Computed values

formula	symmetry	system	method	C_Q(⁶⁹Ga) [MHz]	N↑ − N↓ in the atom's Voronoi cell [electrons]
wurtzite GaN	P63mc	Ge on N's site, charge +2, spin 3/2, about C3v symmetry, nucleus: Ga with 4 N at 1.95 to 1.96 Å, 3.31 Å from the atom with the most spin	PBEsol on HSE06 geometries	-4.01	0.004